According to HSE, B1 ZrC ((110) in-plane biaxial strain of -3%) has a density of states within about 0.2 eV of the Fermi level of 0.107 states/eV per atom, an energy relative to the unstrained cell of 41.18 meV/atom and a mean in-plane stress, positive in tension of -17.67 GPa. At the LDA level, Al₃Hg₃Sb₃SO₂ in #8 (remark: doubtful: the gap is so narrow that the bands may be inverted) shows a hole mass (harmonic mean over directions) of 0.314 m_e. According to PET-MAD-S 1.6+D3(BJ) (machine-learned potential), AgFr₂AsCl₆ in #225 ((001) in-plane biaxial strain of +1.2%) has an energy relative to the unstrained cell of 1.555 meV/atom and a mean in-plane stress, positive in tension of 0.756 GPa. At the PET-OMat-S (machine-learned potential) level, GaIn₄AsSb₄ in #44 (under 1.5 GPa) shows a lowest optical phonon at the zone centre (negative if imaginary) of 29.04 cm⁻¹. According to evGW0@r2SCAN, BiInNi₂Ti₂ in #122 has a computed band gap of 0.8 eV. At the LDA level, HfYN₂ in #166 shows a volume of 12 Å³ per atom. At the r2SCAN+D3(BJ) level, Sb₂SnSe₅ in #1 ((001) in-plane biaxial strain of -1.6%) shows a volume of 33 Å³ per atom. According to HSE, orthorhombic-I HfO₂ in #61 has a computed band gap of 6.0 eV. Measurements on HfO2 (amorphous) find a band gap of 5.7 eV (electron energy loss spectroscopy). At the HSE12s level, CuInGeS4 in I-4 shows a computed smallest direct gap of 2.604 eV. According to GGA-PBEsol, VYSe₄ in #141 has a volume of 27 Å³ per atom. At the optB86b-vdW level, GaSr₂BaO in #123 shows a density of states within about 0.2 eV of the Fermi level of 0.797 states/eV per atom. At the PBEsol+DMFT level, Cu₅V in #65 (remark: not the ground state) shows a largest lasting moment of a d shell in the paramagnet of 2.499 μB and a largest instantaneous moment of a d shell of 2.930 μB. According to GGA-PBEsol, Pd₅Ni in #189 (remark: doubtful: two programs disagree under PBEsol) has a formation energy of 0.1 eV per atom. According to WC, ZnNiBaAs₂ in #119 has a density of states within about 0.2 eV of the Fermi level of 0.602 states/eV per atom. According to GGA-PBEsol, In4AlP5 in Imm2 has a longitudinal speed of sound in a polycrystal of 5.157 km/s, a transverse speed of sound in a polycrystal of 2.809 km/s and an elastic Debye temperature of 322.1 K. According to r2SCAN+rVV10, NbAs in #109 ((110) in-plane biaxial strain of -2%) has an energy relative to the unstrained cell of 18.33 meV/atom and a mean in-plane stress, positive in tension of -8.558 GPa. At the MACE-MPA-0 (machine-learned potential) level, ZnAu₃ in #194 shows a shear modulus (Hill average) of 12.54 GPa, a Young's modulus (Hill average) of 36.40 GPa, an elastic constant C11 of 151.9 GPa, an elastic constant C12 of 108.4 GPa, an elastic constant C13 of 110.0 GPa and an elastic constant C33 of 156.4 GPa. At the GGA-PBEsol level, W2RuNi in P4/mmm shows a volume of 14 Å³ per atom. According to PET-OMAD-S (machine-learned potential), Al₂Zn₂CaSe₆ in #1 has a formation energy of -0.9 eV per atom. According to PBEsol+D3, AlGaO₃ in #160 (under 0.5 GPa) has a volume of 10 Å³ per atom. At the r²SCAN level, Ru₆Ge₂Si in #174 shows a resistivity from phonons at 300 K (in the basal plane) of 222.0 μΩ cm, a resistivity from phonons at 300 K (along c) of 87.13 μΩ cm, an electron-phonon coupling constant λ of 0.717 and an electrons' mean free path at 300 K of 1.791 nm. At the r²SCAN level, Sc3ZrCu2 in P4/mmm (+2.4% biaxial strain in the (001) plane, other dimensions held) shows a lowest optical phonon at the zone centre (negative if imaginary) of 89.43 cm⁻¹. At the PBEsol+DMFT level, VGa in Cmcm (-1.5% biaxial strain in the (001) plane) shows a largest lasting moment of a d shell in the paramagnet of 0.264 μB, a largest instantaneous moment of a d shell of 1.939 μB and a mass enhancement of the quasiparticles of 1.351. At the GGA-PBEsol level, CdPb₃Se₄ in #166 shows a volume of 27 Å³ per atom.